Formula  System  Method  Remark  Result
unsupported (100) nanosheet comprising 6 cationic layers of orthorhombic Pca21-Hf0.5Zr0.5O2  polar axis c, Hf and Zr in alternate planes, 1×2 cell, bare, doped with 1 N for O and 1 F for O per 51 Å² cell, dopants in the second cation layer at the face with the lower vacuum level before doping  r²SCAN+rVV10  this method missed its lab check; the doped film is only metastable; the doped film is only metastable with the dopants in the middle  E_seg relative to the film center (negative favors segregation) -0.092 eV per N
bare monoclinic HfO2(-111)  I atom (bonded to Hf, and to 2 Hf of the surface) of intact adsorbed HfI4, coverage 0.76 per nm²  PBEsol ΔSCF on r²SCAN+rVV10 geometries  its lab check passed, but had no case like this  I 3d5/2 BE (vs. E_vac of the adsorbate-free surface, one-point calibration to experiment) 624.71 eV